Calculated properties

PBE run on IrNiGe2 in Pmn21, biaxial ε_∥ = +1%, (001) plane finished: longest center-to-vertex distance in the Ir coordination polyhedron = 3.029 angstrom, out-of-plane strain normal to (001) = -1.117 %
PBEsol run on honeycomb Na2IrO3, uniaxial [010] strain of -1.2% finished: longest center-to-vertex distance in the Ir coordination polyhedron = 2.041 angstrom, mean strain normal to the load axis = 0.362 %
PBE run on FeIrNi2 in Pmm2, +1.5% uniaxial strain along [010] finished: longest center-to-vertex distance in the Ir coordination polyhedron = 2.673 angstrom, mean strain normal to the load axis = -0.537 %